First-principles data

## unsupported ultrathin film of rutile-phase TiO$_{2}$ (P42/mnm) consisting of 2 cation planes parallel to (100), without adsorbed species
PBEsol on r²SCAN+rVV10 geometries results
remark: not checked against measurements; the film left that phase as it relaxed, and what it became depends on the search; these methods wrongly put other TiO2 phases below rutile
energy relative to bulk rutile (P42/mnm): 594.9 meV per cation